Calculated properties

Sc2RuGeSi (C2/m), (010) face, slab thickness = 6.1 Å; HISS; work function: 4.1 eV
CeCu2Si2, (100) film, about 8 Å thick, with Y for the outermost Ce; HSE12s; work function: 4.3 eV
Ta3Mo2Fe (P4/mmm), (110) face, slab thickness = 8.9 Å; DFT (PBEsol); work function: 4.7 eV
MgZrAl (P-62m), (10-10) surface, 20.4 Å film; WC; work function: 3.4 eV
Ag8Sn3 (C2/m), (100) face, slab thickness = 9.1 Å; DFT (r2SCAN); work function: 4.3 eV
Pd6Zn2B (Fm-3m), (111) surface, 18.3 Å film; DFT (PBEsol); work function: 4.9 eV
Ti3Se (I-4), (110) face, slab thickness = 14.2 Å; DFT (PBEsol); work function: 3.3 eV
Co2AgAl (P3m1), (11-20) face, slab thickness = 6.7 Å; DFT (PBEsol); work function: 4.4 eV